Calculated properties

According to r2SCAN+rVV10//rev-vdW-DF2, the reaction MoO2Br2* → MoO2Br* + Br* on Mo(321) precovered with 5.4 Al per nm² (1.11 nm² cell) (remark: the same calculation in rev-vdW-DF2 missed its lab check on clean surfaces' barriers) has a transition-state energy referenced to the vapor-phase reactant of -5.39 eV.
According to DFT-r2SCAN, an O atom (bonded to 3 In and 1 Zn; 3.31 Å from the defect) at interstitial H (charge -1; as H on metal; nearest metals In at 1.9 Å, In at 2.0 Å, Zn at 2.8 Å, In at 2.9 Å and Zn at 3.1 Å) in amorphous InZnO_x (In/Zn = 1/2) (remark: such values missed their lab check; a learned potential made the glass; usually not the lowest form at this charge) has a ¹⁷O quadrupolar coupling constant C_Q of 2.16 MHz and an asymmetry parameter η of the electric field gradient tensor of 0.85.
At the TASK on r2SCAN geometries level, α-Ga2O3 (R-3c) with 1.56 at.% of the Ga sublattice occupied by Al (6.5×10^20 cm^-3) (non-SOC calculation, ordered array of neutral impurities, host at its undoped r2SCAN lattice constants) (remark: not checked against measurements) shows a number of free charge carriers in the host bands per impurity atom of 0.00.
At the HSE06 (partly with r2SCAN force constants) + T-matrix and Boltzmann transport level, a Mo atom occupying an In lattice site (MoIn) in wurtzite InN [#186] (direction-averaged, defect charge +3, carrier-phonon scattering not included) (remark: the same calculation in r2SCAN missed its lab check on dopants that give free carriers; the defect's scattering is probably a little low; the change in the bonds probably reaches beyond the atoms calculated; from a small supercell, whose images affect the defect strongly) shows a lattice thermal conductivity at 300 K for a defect concentration of 1 × 10¹⁷ cm⁻³ of 132 W m-1 K-1, a phonon thermal conductivity at 300 K and a defect density of 1 × 10¹⁸ cm⁻³ of 128 W m-1 K-1, a lattice thermal conductivity at 300 K for a defect concentration of 1 × 10¹⁹ cm⁻³ of 104 W m-1 K-1, a κ_ph (T = 300 K, N_def = 1 × 10²⁰ cm⁻³) of 56.1 W m-1 K-1 and a phonon heat conductivity for 1 × 10²¹ defects per cubic centimeter at 300 K of 21.9 W m-1 K-1.
According to rev-vdW-DF2, Rh(acac)(cod) adsorbed on Rh(100) (acac: acetylacetonate, cod: 1,5-cyclooctadiene) (remark: this method missed its lab check; some starts fell apart, so it may be short-lived) has an E_ad (negative = bound) of -3.26 eV and a formation energy ΔE_f with respect to solid rhodium and gaseous CH4, H2O and H2 of 10.28 eV.
At the ωB97M-V//ωB97X-D3(BJ) level, the gas-phase dissociation Co(C2Me2)(CO)2(NO)⁺ → Co(C2Me2)(CO)2 + NO⁺ (C2Me2: 2-butyne) (remark: not checked against measurements; spin-contaminated) shows an energy of dissociation at 0 K of 3.61 eV.
According to r2SCAN molecular dynamics, the recoil ejection of SiCl from the surface of Si(110) with an on-top H monolayer (one per top Si) plus an additional 0.8 HCl per nm² (individual trajectory after a 10.49 eV surface-normal kick toward the vacuum on SiCl as a whole, linked to the slab by 3 Si–Si bonds, its Si located 2.59 Å below the uppermost atom, 1.25 nm² cell at 0 K) has a SiCl displacement along the outward normal at t = 120.4 fs of 3.51 Å and a SiCl displacement along the outward normal at t = 182 fs of 4.01 Å.
At the DFT-r2SCAN level, interstitial O in amorphous In-Ga-Zn-O with an In:Ga:Zn atomic ratio of 3:2:1 (where, in charge state 0, a peroxide bond joins an O with 2.13 and 2.27 Å bonds to In and an O with 2.23, 2.25 and 2.34 Å bonds to In) (remark: a learned potential made the glass; not checked against measurements, and a related check on crystals missed; a single hole may be bound too weakly; one site in one model) shows a trap level E_t − E_v (0/-1) of 0.57 eV and a trap level E_t − E_v (-1/-2) of 0.37 eV.
At the PBEsol on HSE06 geometries level, the Cl–N complex (ClO–NO) in baddeleyite (ZrO2) (charge +1, spin 1/2, on the O site with 3 Zr at a mean 2.09 Å and the O site with 3 Zr at a mean 2.09 Å, about C1 symmetry, nucleus: N with 3 Zr at 2.16 to 2.23 Å, part of the defect and with the most spin) (remark: this charge is never the stable one) shows an isotropic part of the nitrogen-14 hyperfine tensor of 14.1 MHz, a nitrogen-14 anisotropic hyperfine parameter (A∥ − a)/2 of 32.8 MHz, a ¹⁴N nuclear quadrupole coupling constant of 5.82 MHz and a Voronoi spin population of the atom of 0.775 electrons.
According to rev-vdW-DF2, the reaction Ni(EtCp)2(g) + 2 SiH3CH3(g) → NiSi2(s) + 2 cyclo[C(CHCH3)CHCHCHCH](g) + 3 H2(g) + 2 CH4(g) (remark: this method missed its lab check, putting depositions too far uphill) has a ZPE-uncorrected reaction energy (electronic energies only) of -0.49 eV, a reaction free energy at 200 °C with each gas at 1 bar of -3.03 eV, a reaction free energy at 300 °C with each gas at 1 bar of -3.50 eV and a reaction free energy at 400 °C with each gas at 1 bar of -3.98 eV.
According to DFT-r2SCAN, an O atom (bonded to 1 Ga and 3 Zn; 3.44 Å from the defect) at interstitial H (charge +1; as a hydroxyl; nearest metals Ga at 2.3 Å, Zn at 2.6 Å, Zn at 2.6 Å, Ga at 3.1 Å and Zn at 3.1 Å) in amorphous GaZnO_x (Ga/Zn = 2/1) (remark: such values missed their lab check; a learned potential made the glass) has a ¹⁷O quadrupolar coupling constant C_Q of 3.57 MHz and an asymmetry parameter η of the electric field gradient tensor of 0.37.
At the DFT-HSE06 level, a S atom occupying an O lattice site (SO) in β-Ga2O3 (O site with Ga coordination number 3 and average bond distance 1.91 Å, supercell moment 0 μB for charge +4, 1 μB for charge +3, metastable atomic arrangement for charge +4) (remark: it has rearranged away from the named sites; the same atoms are lower as another defect; a lower electronic state was found; one charge is never the lowest (negative U); one vibration describes it poorly; the host also self-traps holes; such barriers missed their lab check, and real ones can be far lower) shows a classical hole-capture energy barrier from the crossing of the configuration-coordinate curves, initial charge +3 of 0.36 eV.
At the DFT-r2SCAN level, an In atom (bonded to 5 O; 3.19 Å from the defect) at an O vacancy holding one H (charge +1; as H on metal; the missing O was bonded to 1 In and 2 Ga; nearest metals Ga at 1.7 Å, In at 2.2 Å, Ga at 2.4 Å, In at 3.2 Å and Ga at 3.6 Å) in amorphous InGaO_x (In/Ga = 1/2) (remark: not checked against measurements; a learned potential made the glass; without the cell's charged background, about 0.2 eV higher per unit of positive charge; with the core hole its sign may differ) shows an In 1s binding energy shift without final-state effects, relative to the In average in the defect-free film of 0.60 eV and an In 1s binding energy shift in the initial-state approximation, relative to the same atom without the defect of 0.07 eV.
At the RPBE//r2SCAN+rVV10 level, the reaction BCl2* + H* → BCl* + HCl(g) (elimination from an adsorbed fragment; the group's Cl leaves with the other site's H, and its B atom bonds to that site) at neighbouring atoms of two dimers in one row (Ge-BCl2 and Ge-H) on otherwise H-passivated Ge(001)-2×1 surface (A = 2.56 nm² per surface cell) (remark: not checked against measurements) shows a reaction energy including product desorption of 1.84 eV, a reaction energy to the adsorbed products, before desorption of 1.85 eV and an energy required to desorb the gaseous product of -0.01 eV.
According to r2SCAN molecular dynamics, the recoil ejection of AlF from the surface of aluminum (111) (clean starting surface, added fluorine coverage 7.3 nm⁻²) (outward normal recoil on the AlF moiety as a whole, bridging ligands shared with neighbours included, surface coordination 7 Al-Al/1 F-Al, Al 4.69 Å down from the highest atom, 0.83 nm² surface cell, 0 K, 5.364 eV, one trajectory) has a largest slab-atom displacement at the moment the ejected AlF comes clear of 0.75 Å.
At the r2SCAN+rVV10 level, the etch step PF3(g) → F (on 1 Al) + PF2 (on 1 O) (PF3 breaking its P-F bond) on bare amorphous Al2O3 (1.11 nm² cell) (remark: one patch of a glass that a learned potential made) shows a change in outward dipole moment per cell from the initial surface to the adsorbed products of -0.16 e Å.
According to optB88-vdW//rev-vdW-DF2, the reaction (CH3)2NNH2* → CH3N(CH2)NH2* + H* on Ru(0001) precovered with 1.3 dmbd per nm² (1.59 nm² cell, dmbd: 2,3-dimethylbutadiene) (remark: the same calculation in rev-vdW-DF2 missed its lab check on clean surfaces' barriers) has a barrier height from the adsorbed reactant to the transition state of 0.71 eV.
At the r2SCAN+rVV10 level, 6-atom Mn nucleus on an Ag(111) substrate (lowest-energy structure lying parallel to the surface) shows a minimum Mn-Mn interatomic distance in the cluster of 2.67 Å, a min. distance to a surface silver atom of 2.70 Å, a cluster net charge from Bader analysis of 1.99 e, a net spin magnetisation of the cluster by Hirshfeld partitioning of 0.0 μB and an E_adh (vs. isolated cluster at its as-adsorbed geometry, positive if bound) of 9.20 eV.
According to LAK with a full core hole on r2SCAN geometries, an O atom (neighbours In at 2.09 Å (which has 5 O), In at 2.13 Å (5 O), In at 2.20 Å (6 O), In at 2.28 Å (5 O)) in amorphous In-Zn oxide (In:Zn = 5:1) (defect-free, quenched sample 2, 1 eV broadening, energy scale calibrated to ZnO's measured peak) (remark: not checked against measurements; a learned potential made the glass) has an O K-edge σ_abs at peak 1 of 2 of 1.03 Mb and an O K-edge absorption cross section at the 2nd of 2 peaks of 0.87 Mb.
At the DD-RSH-CAM level, Ag on Nb's site in B-Nb2O5 [C2/c] (remark: a further charge may be stable) shows a highest stable defect charge state of 6 e and a minimum stable charge state of -4 e.
According to transition-state theory on rev-vdW-DF2//r2SCAN+rVV10, the reaction H2O → OH* + H* (dissociative adsorption) on W(110), with half a layer of O in threefold hollows (2×1) (1.13 nm² cell) (remark: r2SCAN+rVV10 missed its lab check on barriers) has a log rate (base 10, s⁻¹ per free site) with the gas at 1 Torr as the initial state, at 300 °C of 4.9, a log rate (base 10, s⁻¹ per free site) with the gas at 1 Torr as the initial state, at 400 °C of 4.5, a lg(k/s⁻¹), adsorbed state → TS, at 100 °C of 9.1, a lg(k/s⁻¹), adsorbed state → TS, at 200 °C of 9.8, a lg(k/s⁻¹), adsorbed state → TS, at 300 °C of 10.3 and a lg(k/s⁻¹), adsorbed state → TS, at 400 °C of 10.6.
At the DFT-r2SCAN level, Zr in an interstitial position (Zr_i) in alpha-quartz GeO2 [#152] (minimum-energy geometry along the jump path) (remark: not checked against measurements) shows an Ω_rel for q = +2 with E_F at the valence-band maximum of 23.9 Å3 and a relaxation volume for q = +2, E_F at the CBM of 37.3 Å3.
According to LDA on r2SCAN+rVV10 geometries, a shorted capacitor of polar (Pca21) ZrO2 (001) between Zr-ended ZrB2(0001) electrodes (8 cation planes thick, AlB2-type ZrB2 strained to fit the film, abrupt single-domain model, polarization counted from cubic fluorite) (remark: the same calculation in r2SCAN+rVV10 missed its lab check; includes any change in the interface's bonding) has a Φ_n(P away from electrode) − Φ_n(P toward electrode) of 0.42 eV.
At the DFT-r2SCAN level, F in an interstitial position (F_i) in tungsten carbide W2C [#162] (lowest-energy site, F coordinated by 8 C and 6 W, relative to gas-phase F2) (remark: not checked against measurements) shows an E_sol (no ZPE) of -0.09 eV and a heat of solution with zero-point correction of -0.09 eV.